the F adatom on freestanding monolayer 2H-WS₂ under 4% biaxial tensile strain was studied in r2SCAN+rVV10 (remark: not checked against measurements), where its E_f(q = 0), F₂ gas reference equals -0.51 eV.